VMoRu in P4/nmm, (100) surface, 4.5 Å film | BEEF-vdW | magnetic moment per atom 0.3 μB per atom
Ti2Ni in I4/mmm, (001) surface, 14.4 Å film | DFT (r2SCAN) | magnetic moment per atom 0.5 μB per atom
AuCu3-type USn₃ | DFT-LDA (remark: not the ground state; doubtful) | magnetic moment per atom 0.1 μB per atom
tetragonal TiCo₂Al₃ in P4/mmm, no. 123, (110)-oriented surface, 4.0 Å thin film | hybrid DFT (HSE06) | magnetic moment per atom 0.7 μB per atom
TiMnRuSn in F-43m, (110) surface, 6.5 Å film | DFT-LDA | magnetic moment per atom 0.6 μB per atom
tetragonal Co₃Ga₂ in P4/mmm, no. 123, (110)-oriented surface, 5.9 Å thin film | hybrid DFT (HSE06) (remark: doubtful: the cells may be in different spin or electronic states, so their differences needn't come from the stated change) | magnetic moment per atom 1.0 μB per atom
rhombohedral V₃RuTe₆ in R3̄, no. 148 | AM05 (remark: not the ground state) | magnetic moment per atom 0.5 μB per atom
CoCu2Al3 in P3m1, (11-20) surface, 5.4 Å film | hybrid DFT (HSE06) | magnetic moment per atom 0.3 μB per atom